Simulation summary

r2SCANh run on GaAl2As3 (space group Cc) finished: net spin moment = 0.00 μB per atom
r²SCAN run on Zr₄Th (space group I4/m, #87) finished: net spin moment = 0.00 μB per atom
r²SCAN run on ordered Hf₀.₁₂₅Zr₀.₈₇₅ (space group P6̄m2, #187) finished: net spin moment = 0.00 μB per atom
r²SCAN run on PtLa₂ (space group R3̄m, #166) finished: net spin moment = 0.00 μB per atom